C49 hafnium disilicide, (001) face, slab thickness = 5.5 Å
functional: DFT (PBE)
density of states within about 0.2 eV of the Fermi level: 0.447 states/eV per atom

IrNi$_2$Cu (space group Pmmm), (110) face, slab thickness = 4.2 Å
functional: PET-OMat-S (machine-learned potential)
surface energy: 1.93 J/m2